Calculated properties

When As4 Te4 [P2_1/c, #14] is calculated with an optimally tuned hybrid (PBE-based), the optimally tuned short-range exact-exchange fraction is 25.5 % and the spread of the WF selected for tuning is 3.75 Å². When Lu1 Mg1 O6 Sn1 Y1 [Pc, #7] is calculated with an optimally tuned hybrid (PBE-based), the optimally tuned short-range exact-exchange fraction is 27.5 % and the spread of the WF selected for tuning is 1.14 Å². We ran an optimally tuned hybrid (PBE-based) on S6 Sb2 Si3 [P-1, #2] and found that its optimally tuned short-range exact-exchange fraction is 25.7 % and its spread of the WF selected for tuning is 2.66 Å². When LiScTe2 [R-3m] is calculated with an optimally tuned hybrid (PBE-based), the optimally tuned short-range exact-exchange fraction is 33.4 % and the spread of the WF selected for tuning is 3.21 Å².